compound	case	method	remark	¹⁷O NMR quadrupolar coupling parameter C_Q [MHz]	asymmetry parameter of the nuclear quadrupole interaction
In-Ga-Zn oxide (amorphous, 10:1:1 metal atomic ratio)	O atom (bonded to 2 In and 1 Zn at 1.86 to 2.13 Å), quenched structure 7, no defects	r²SCAN	such values missed their lab check; a learned potential made the glass	3.43	0.59